Crystal & Space group & System & Method & Average volume per atom [Å3/atom] \\
\hline
NaInSnF6 & #149 & -0.5% biaxial strain in the (0001) plane & SevenNet-0 (machine-learned potential) & 19 \\
Al4N3P & #8 & - & r²SCAN & 13 \\
Sr2Mg3O5 & #71 & - & HISS & 13 \\
Sc4HfTiIr6 & #12 & -1% biaxial strain in the (100) plane & PET-OMat-S (machine-learned potential) & 17 \\
IrAgCu2 & P4/mmm & at 10 GPa & HISS & 13 \\
AlGa3P2Sb2 & #6 & - & r²SCAN & 24 \\
Hf5ZrO3 & #157 & - & PET-OMat-S (machine-learned potential) & 16 \\
In2AlP2As & #156 & -3% biaxial strain in the (0001) plane & PET-MAD-S 1.6 (machine-learned potential) & 24 \\
Ag2Al2STeSe2 & #5 & - & PBEsol & 24 \\
HgP2 & #33 & -0.75% uniaxial strain along [001] & PET-OMat-S (machine-learned potential) & 24 \\
Ga2AlBSb4 & P-42m & - & PBEsol & 26 \\
Zr4AuGa & #97 & - & PBEsol & 20 \\